First-principles data

We ran hybrid DFT (HSE06) on strontium-site potassium in ordered Sr0.125Ca0.875 (#225) (1 of 4 replaced) and found that its substitution energy is 0.58 eV.
When Sr substituting for Y in Y2ZrRh3 (P-3m1) (1 in 12) is calculated with hybrid DFT (HSE06), the substitution energy is 1.72 eV.
We ran PET-OMat-S (machine-learned potential) on tungsten-site zirconium in WTi2VC4 (#2) (1 of 4 replaced) and found that its substitution energy is -1.14 eV.
When oxygen-site selenium (site 1 of 4) in modified spinel Zn2SiO4 (1 of 16 replaced) is calculated with vdW-DF-cx (remark: doubtful: it includes the strain energy of another functional's geometry), the substitution energy is 5.71 eV.
When Sb substituting for V in Cs2VF6 (Fm-3m) (1 in 4) is calculated with DFT (r2SCAN) (remark: doubtful: the run may have ended in a false, metastable or unconverged electronic or spin state), the substitution energy is 3.19 eV.
We ran BLYP on arsenic-site antimony in BaPtAs2O8 (#12) (1 of 6 replaced) (remark: doubtful: it includes the strain energy of another functional's geometry) and found that its substitution energy is 0.49 eV.
When O substituting for N (site 1 of 2) in Y5ZrN6 (C2/m) (1 in 18) is calculated with hybrid DFT (HSE06), the substitution energy is -2.48 eV.
When hafnium-site bismuth in HfTe5 (#63) (1 of 6 replaced) is calculated with MACE-MPA-0 (machine-learned potential) (remark: doubtful: it includes the strain energy of another functional's geometry), the substitution energy is 2.93 eV.
We ran DFT (r2SCAN) on gallium-site mercury in Sr2RuGa6 (#147) (1 of 18 replaced) and found that its substitution energy is 0.35 eV.
When tin-site germanium in 2H-SnS2 (#164) (1 of 9 replaced) is calculated with DFT (PBEsol) (remark: doubtful: it includes the strain energy of another functional's geometry), the substitution energy is 0.40 eV.
We ran DFT (r2SCAN) on indium-site mercury in thortveitite-type In2Si2O7 (1 of 6 replaced) and found that its substitution energy is 5.32 eV.
When tellurium-site phosphorus (site 1 of 2) in Y8GeAs3Te4 (#166) (1 of 8 replaced) is calculated with PET-OMat-S (machine-learned potential), the substitution energy is -0.03 eV.
We ran DFT (r2SCAN) on silicon-site germanium in Hf5Si3 (#193) (1 of 18 replaced) and found that its substitution energy is 0.12 eV.
When nickel-site manganese in Mg2Ni3As (#166) (1 of 12 replaced) is calculated with DFT (r2SCAN), the substitution energy is 0.43 eV.
We ran DFT (PBEsol) on Sr substituting for V in ilmenite-type CuVO3 (R-3) (1 in 8) and found that its substitution energy is 2.02 eV.
We ran DFT (LDA) on nitrogen-site germanium (site 1 of 2) in AgC4N3 (#46) (1 of 12 replaced) (remark: doubtful: it includes the strain energy of another functional's geometry) and found that its substitution energy is 2.95 eV.
When tin-site zinc (site 1 of 2) in CrPd12Sn3 (#123) (1 of 6 replaced) is calculated with DFT (PBEsol), the substitution energy is 0.86 eV.
When Si substituting for Pt in PtCu3 (Pm-3m) (1 in 8) is calculated with DFT (r2SCAN), the substitution energy is 0.12 eV.
We ran PET-MAD-S 1.6 (machine-learned potential) on Ge substituting for Cu in Au3Cu (Pm-3m) (1 in 8) and found that its substitution energy is 0.79 eV.
We ran hybrid DFT (HSE06) on indium-site tin in CdIn2Se4 (#141) (1 of 8 replaced) (remark: doubtful: it includes the strain energy of another functional's geometry) and found that its substitution energy is 1.10 eV.
We ran DFT (PBEsol) on Pt substituting for Pd in Pd2Cu2Sn (C2/m) (1 in 12) and found that its substitution energy is 0.08 eV.
When Se substituting for C in AgNCO (P21/m) (1 in 8) is calculated with SevenNet-l3i5 (machine-learned potential) (remark: doubtful: it includes the strain energy of another functional's geometry), the substitution energy is 2.40 eV.
When palladium-site indium (site 2 of 2) in D024 TiPd3 (#194) (1 of 36 replaced) is calculated with BEEF-vdW, the substitution energy is 0.79 eV.
We ran DFT (r2SCAN) on titanium-site bismuth in MAX-phase Ti2GaN (1 of 16 replaced) and found that its substitution energy is 5.62 eV.
We ran DFT (PBEsol) on magnesium-site cadmium (13-fold site) in Mg3Sc4Cu (#123) (1 of 12 replaced) and found that its substitution energy is -0.63 eV.
When indium-site magnesium in SrScPt2In (#119) (1 of 5 replaced) is calculated with r2SCAN+SOC, the substitution energy is 0.21 eV.
We ran r2SCAN+rVV10 on Cr substituting for Hg in Cu2HgSnTe4 (I-42m) (1 in 4) and found that its substitution energy is 0.21 eV.
We ran hybrid DFT (HSE06) on gallium-site germanium in BiGaTeO6 (#149) (1 of 6 replaced) (remark: doubtful: it includes the strain energy of another functional's geometry) and found that its substitution energy is 2.62 eV.
When germanium-site aluminum in Hf2PdGe2 (#127) (1 of 12 replaced) is calculated with hybrid DFT (HSE06), the substitution energy is 0.16 eV.
We ran DFT (PBEsol) on bismuth-site antimony in SrBiO2Br (#11) (1 of 6 replaced) and found that its substitution energy is -0.26 eV.
When antimony-site bismuth (site 3 of 5) in In2Ga4AsSb5 (#156) (1 of 15 replaced) is calculated with BEEF-vdW (remark: doubtful: it includes the strain energy of another functional's geometry), the substitution energy is 0.45 eV.
We ran HSE06+D3(BJ) on Ti substituting for Ga in GaS (R-3m) (1 in 14) (remark: doubtful: it includes the strain energy of another functional's geometry) and found that its substitution energy is 0.22 eV.